Calculated properties

With r²SCAN, we obtain for orthorhombic zinc difluoride [Pbcn] a ρ_calc of 5.05 g/cm3, a decomposition energy (negative if stable) of -2556 meV atom⁻¹ and an E_coh of 3.66 eV/atom. Measurements on ZnF2 (P42/mnm) find a cohesive energy of 3.63 eV per atom (heats of formation). Measurements on ZnF2 (tetragonal, P42/mnm) find a density of 4.95 g/cm³.

With r²SCAN+rVV10, we obtain for orthorhombic Dy₃TlS (dysprosium thallium sulfide) [Pnma] a ρ_calc of 9.41 g/cm3, a decomposition energy (negative if stable) of 5 meV atom⁻¹ and a DOS at E_F of 0.49 per eV per atom.

Calculations on tetragonal In₃LiSb₂Te₂ [P4̄m2] with r²SCAN+rVV10 yield a ρ_calc of 5.25 g/cm3, a decomposition energy (negative if stable) of 6 meV atom⁻¹ and an E_coh of 2.99 eV/atom.

Calculations on Sb4Te2Se [R-3m] with r²SCAN+rVV10 yield a ρ_calc of 6.28 g/cm3, a decomposition energy (negative if stable) of 4 meV atom⁻¹, an E_coh of 2.83 eV/atom and a DOS at E_F of 0.04 per eV per atom.